DFT results

- V_In–H complex near the a-HfO₂/a-In₃GaZn₂O₈ interface, 3.2 Å into the a-In₃GaZn₂O₈ from interface 1: TASK (remark: one site in one model; shallow levels aren't counted) equilibrium charge state for E_F = E_VBM of a-In₃GaZn₂O₈ 0.00 e, equilibrium defect charge in the n-type limit, E_F = E_C of amorphous In₃GaZn₂O₈ -2 e
- O vacancy near the amorphous Al₂O₃/amorphous In₃GaZn₂O₈ interface, 0.6 Å into the a-In₃GaZn₂O₈ from interface 2: TASK (remark: one site in one model; shallow levels aren't counted; a lower structure may be missing) equilibrium charge state for E_F = E_VBM of a-In₃GaZn₂O₈ 2 e, equilibrium defect charge in the n-type limit, E_F = E_C of amorphous In₃GaZn₂O₈ 0.00 e